Calculated properties

According to rev-vdW-DF2, the band of the rock of NH2 bonded to Mo (one mode per cell) at the reacting site after the step N-MoF5* + NH3 → N-MoF4(NH2)* + HF (earlier: MoF6 binds at N-H and loses F as HF; one surface proton had also moved) on β-Si3N4(0001) with NH2 and NH coverages of 6.0 and 6.0 nm⁻² (cell area 1.5 nm²) (remark: not checked against measurements; the product may have lower forms) has an IIR per cell (E ⊥ surface) of 13 km/mol.